Computed values

Task: estimate the optPBE-vdW result for antiperovskite Sr3SnO [Pm-3m] (+0.8% uniaxial strain along [001]) (remark: without LO-TO splitting).
Answer: highest-frequency Γ mode without LO–TO splitting 250 1/cm

Task: estimate the PET-MAD-S 1.6 (machine-learned potential) result for NaLaIn2Cl6 [R3] (remark: without LO-TO splitting).
Answer: highest-frequency Γ mode without LO–TO splitting 251 1/cm

Q: What does GGA-PBEsol give for YNaOS [R-3m] (remark: without LO-TO splitting)?
A: The highest-frequency Γ mode without LO–TO splitting is 524 1/cm.

Q: What does r²SCAN give for ordered PbGe0.5Sn0.5 [No. 156] (-2.4% isotropic strain within the (0001) plane) (remark: without LO-TO splitting)?
A: The highest-frequency Γ mode without LO–TO splitting is 187 1/cm.

Q: What does HSE12s give for Cr3N [No. 182] (-1.5% isotropic strain within the (0001) plane) (remark: without LO-TO splitting)?
A: The highest-frequency Γ mode without LO–TO splitting is 665 1/cm.

Task: estimate the GGA-PBEsol result for In4GaN2Sb3 [R3m] (remark: without LO-TO splitting).
Answer: highest-frequency Γ mode without LO–TO splitting 550 1/cm

Q: What does GGA-PBEsol give for Al5PtCo4 [No. 123] (under +1.12% shear between [110] and [001]) (remark: without LO-TO splitting)?
A: The highest-frequency Γ mode without LO–TO splitting is 411 1/cm.

Task: estimate the PET-OMat-S (machine-learned potential) result for Pd2LaCaAs2 [No. 164] (uniaxial [11-20] strain of +3.6%, laterally clamped) (remark: without LO-TO splitting).
Answer: highest-frequency Γ mode without LO–TO splitting 188 1/cm

Q: What does r²SCAN give for ZnAg2GeSeTe3 [No. 8] (remark: without LO-TO splitting)?
A: The highest-frequency Γ mode without LO–TO splitting is 236 1/cm.

Task: estimate the HSE result for Fe5NiGa2 [I4/mmm] (remark: without LO-TO splitting).
Answer: highest-frequency Γ mode without LO–TO splitting 285 1/cm

Q: What does rev-vdW-DF2 give for ZnCd2SeTe2 [No. 119] (under +3.6% shear between [001] and [100]) (remark: without LO-TO splitting)?
A: The highest-frequency Γ mode without LO–TO splitting is 171 1/cm.

Task: estimate the GGA-PBEsol result for LaCr2Si2C [P4/mmm] (-1% uniaxial strain along [001]) (remark: without LO-TO splitting).
Answer: highest-frequency Γ mode without LO–TO splitting 543 1/cm

Q: What does GGA-PBEsol give for TiNb3CN2 [No. 71] (remark: without LO-TO splitting)?
A: The highest-frequency Γ mode without LO–TO splitting is 735 1/cm.

Task: estimate the HSE result for Al4NiCo3 [No. 229] (remark: doubtful; without LO-TO splitting).
Answer: highest-frequency Γ mode without LO–TO splitting 366 1/cm

Q: What does DFT-LDA give for carbon tetrafluoride phase II (remark: without LO-TO splitting)?
A: The highest-frequency Γ mode without LO–TO splitting is 1288 1/cm.

Q: What does GGA-PBEsol give for H4PbNCl3 [No. 146] (under 4 GPa) (remark: without LO-TO splitting)?
A: The highest-frequency Γ mode without LO–TO splitting is 3291 1/cm.